formula & symmetry & case & functional & calculated E_g [eV] \\
\hline
orthorhombic BiN2F5 & Immm & +3% biaxial strain in the (100) plane & PBEsol0 & 5.18 \\